Q: What does r²SCAN on r²SCAN+rVV10 geometries give for an N atom (in C6H18N3O3Zr; bonded to 2 C and Zr; one of 3 alike) of the adsorbed product of the step O-Zr(NMe2)3* + O3 → O-Zr(NMe2)2(NMeCH2-OOOH)* (earlier: Zr(NMe2)4 binds at O-H and loses NMe2 as HNMe2) on α-cristobalite SiO2(101) with 4.9 Q³ silanols/nm² (at a coverage of 0.61/nm²) (remark: the product may have lower forms)?
A: The Bader charge of N (ground state) is -1.34 e, the Bader charge of N (with the core hole, counting its charge) is -1.22 e, the adsorbate's gain of Bader electrons with the core hole (which overstates the charge transfer) is 0.13 and the range of the initial-state N 1s shifts over the like atoms (highest less lowest) is 0.20 eV.

Q: What does r²SCAN on r²SCAN+rVV10 geometries give for a surface Co atom (bonded to 9 Co, and to C of the adsorbate; 0.1 Å above the adsorbate-free surface's top heavy atom; one of 3 alike) beside reacted COS (split into CO (on Co) and S (on Co)) on bare (0001)-oriented cobalt surface (at a coverage of 1.19/nm²) (remark: other products may be lower)?
A: The Bader charge of Co (ground state) is 0.09 e, the Bader charge of Co (with the core hole, counting its charge) is -0.03 e, the local spin moment of Co (ground state) is 1.62 μB and the local spin moment of Co (with the core hole) is 0.34 μB.